We ran HSE06 on a (101̄0)-oriented surface of 2H-aluminum phosphide (t_film = 6.7 Å) and found that its computed band gap is 2.59 eV. When bulk AlP (phase not stated) is measured, the band gap is 2.45 eV (approximate).
When a free-standing 2D crystal of manganese bismuth telluride (MnBi₂Te₄) in R3̄m (layer count 1) is calculated with PET-OMat-S+D3(BJ) (machine-learned potential), the formation enthalpy is -0.15 eV/atom.